First-principles data

HISS gives Nb2Mo5 in #12 a mean atomic volume of 15.9 Å³/atom.
DFT-PBEsol predicts that Co3PdNi2 in #38 has a computed band gap of 0.00 eV.
r²SCAN+D3(BJ) gives C4H5N3Se5 in P-1 a lowest Γ-point phonon frequency excluding acoustic modes (imaginary reported as negative) of 22.44 cm^-1.
DFT-PBEsol gives KRbCd2Ir2Cl12 in #5 (-1% uniaxial strain parallel to [100]) (remark: doubtful) an electron band mass of 3.91 m0.
rev-vdW-DF2 gives Zr2Pt2Te3Se5 in #6 a mean atomic volume of 25.0 Å³/atom.
PET-MAD-S 1.6 (machine-learned potential) gives WTa2Al8 in #12 an E_f of -0.26 eV/atom.
DFT-HSE06 gives Mg4Au8Al3Si in #221 a computed band gap of 0.00 eV.
DFT-r2SCAN gives SbNiF6 in #148 (under an applied pressure of 6 GPa) a mean atomic volume of 11.8 Å³/atom.